Simulation summary

NaGe<sub>6</sub> (Cmcm); GGA-PBEsol; heat of formation: -0.01 eV/atom
Nb<sub>3</sub>V<sub>3</sub>Fe<sub>2</sub> (Fmmm), ordering with Fmmm symmetry, 75% of pairs unlike; r²SCAN; heat of formation: 0.14 eV/atom
WCu<sub>3</sub> (P4/mmm); BEEF-vdW; heat of formation: 0.21 eV/atom
Ba2Cu2PSbF2 (P4mm); vdW-DF-cx (remark: doubtful: it includes the strain energy of another functional's geometry); heat of formation: -1.84 eV/atom